Calculated properties

amorphous SiO2 with 4.1 OH per nm², band of the O-H stretch of weakly hydrogen-bonded OH bonded to Hf and Si (one mode per cell) at the reacting site before the step (O)2HfCl2* + H2O → (O)2HfCl(OH)* + HCl (earlier: HfCl4 binds at O-H and loses Cl as HCl, then the grafted group loses Cl as HCl to another O-H), 1.5 nm² cell by GGA-PBEsol (remark: such values missed their lab check in r2SCAN+rVV10; one small patch, and a learned potential made the glass) -> harmonic wavenumber 3453 cm-1